| compound | symmetry | theory | result |
|---|---|---|---|
| Ta2Os4IrPt | I4/mmm | DFT (PBE) | D_calc 20.63 g/cc; atomization energy per atom 8.19 eV atom⁻¹; DOS at the Fermi level 0.81 per eV per atom |
| FeGaSb2 | I-42d | DFT (r2SCAN) | D_calc 5.47 g/cc; energy relative to competing phases 268 meV atom⁻¹; atomization energy per atom 3.00 eV atom⁻¹ |